Cu₄In₃Sn₃ [P3m1, trigonal] was studied in PBEsol, where its volume equals 19.8 Å³ per atom.
Within r2SCAN, LaCrO4 [I41/a] (spins ferromagnetic) is found to have a theoretical band gap of 0.00 eV.